Computed values

crystal, symmetry, functional, calculated bandgap energy [eV]
Co7Fe, No. 187, r²SCAN, 0.00